DFT results

| Formula | Symmetry | Case | Theory | Remark | Result |
|---|---|---|---|---|---|
| ScLaC | #59 | lanthanum-site strontium, 1 in 12 | HSE06 | - | density of states within about 0.4 eV of the Fermi level 0.550 states/eV per atom |
| NbZr4N4 | #87 | neutral zirconium interstitial, 36-atom cell | LDA | - | density of states within about 0.4 eV of the Fermi level 0.374 states/eV per atom |
| TiNi3Y2Ge4 | #21 | germanium-site silicon (site 1 of 3), 1 in 12 | HSE06 | - | density of states within about 0.4 eV of the Fermi level 0.311 states/eV per atom |
| Hf6CN5 | P2/m | neutral C-on-N antisite (site 3 of 3), 24-atom cell | r2SCAN+rVV10 | - | density of states within about 0.4 eV of the Fermi level 0.218 states/eV per atom |
| C15 Rh2La | - | - | HSE06 | doubtful: the average over energy may be far from the value at the Fermi level itself, and can even change the other way | density of states within about 0.4 eV of the Fermi level 0.430 states/eV per atom |
| AuPt2CaO6 | #12 | - | HSE03 | - | density of states within about 0.4 eV of the Fermi level 0.207 states/eV per atom |
| Ta3NbW4 | Pmmm | Sc substituting for Ta (site 1 of 2), 8.33% Sc | r2SCAN+SOC | - | density of states within about 0.4 eV of the Fermi level 0.799 states/eV per atom |
| MgLaPtGe2 | I-4m2 | neutral Ge vacancy, 25-atom cell | vdW-DF3-opt2 | - | density of states within about 0.4 eV of the Fermi level 0.412 states/eV per atom |
| Ca2Ir3AuGe4 | P-4m2 | neutral Xe interstitial, 30-atom cell | HSEsol | - | density of states within about 0.4 eV of the Fermi level 0.334 states/eV per atom |
| Pd2TiZrSi4 | #6 | - | r2SCAN+rVV10 | - | density of states within about 0.4 eV of the Fermi level 0.415 states/eV per atom |
| AgCoMo6 | #200 | neutral silver on the cobalt site, 32-atom cell | r2SCAN | - | density of states within about 0.4 eV of the Fermi level 0.830 states/eV per atom; spin polarisation near the Fermi level -13.30 % |
| Bi4As3 | #166 | bismuth-site lead (3-fold site), 1 in 16 | LDA | - | density of states within about 0.4 eV of the Fermi level 0.477 states/eV per atom |
| V5P3 | #193 | neutral phosphorus on the vanadium site (8-fold site), 32-atom cell | LDA | - | density of states within about 0.4 eV of the Fermi level 0.882 states/eV per atom |
| Pd2Mg | #62 | - | PBEsol | - | density of states within about 0.4 eV of the Fermi level 0.396 states/eV per atom |
| AlZnNb4C2 | #187 | niobium-site tantalum (site 1 of 2), 1 in 16 | HSE12s | - | density of states within about 0.4 eV of the Fermi level 0.366 states/eV per atom |
| Ru2Co | P-3m1 | Fe substituting for Ru, 1 in 18 | r2SCAN | - | density of states within about 0.4 eV of the Fermi level 1.135 states/eV per atom; spin polarisation near the Fermi level -17.29 %; largest spin moment on one atom 2.960 μB |
| RhIr9Nb2 | #123 | iridium-site gold (site 2 of 4), 11.1% Au | r2SCAN | - | density of states within about 0.4 eV of the Fermi level 0.811 states/eV per atom |
| PtCoFe14 | #221 | - | N12 | - | density of states within about 0.4 eV of the Fermi level 0.802 states/eV per atom; spin polarisation near the Fermi level -13.72 %; largest spin moment on one atom 2.562 μB |
| Mo2W3Ta3 | #38 | neutral molybdenum on the tantalum site (next to 2 Mo, 2 Ta and 4 W), 32-atom cell | r2SCAN | - | density of states within about 0.4 eV of the Fermi level 0.514 states/eV per atom |
| Ti2ZrN4 | #63 | titanium-site antimony, 1 in 12 | PBEsol | - | density of states within about 0.4 eV of the Fermi level 0.076 states/eV per atom |
| CrTi2N3 | #12 | - | r2SCAN+rVV10 | - | density of states within about 0.4 eV of the Fermi level 0.391 states/eV per atom; spin polarisation near the Fermi level -17.54 %; largest spin moment on one atom 2.233 μB |
| Al4Cu2Ir2Ru | #5 | ruthenium-site iron, 1 in 4 | BEEF-vdW | - | density of states within about 0.4 eV of the Fermi level 0.619 states/eV per atom; spin polarisation near the Fermi level -1.59 %; net spin moment of the cell 3.688 μB; largest spin moment on one atom 2.101 μB |
| ZnCu8Mg3 | #8 | copper-site silver (site 3 of 4), 1 in 24 | HSE06 | - | density of states within about 0.4 eV of the Fermi level 0.292 states/eV per atom |
| WC-type zirconium monotelluride | - | zirconium-site vanadium, 1 in 18 | BLYP | - | density of states within about 0.4 eV of the Fermi level 0.411 states/eV per atom; spin polarisation near the Fermi level 17.73 %; net spin moment of the cell 1.182 μB; largest spin moment on one atom 2.219 μB |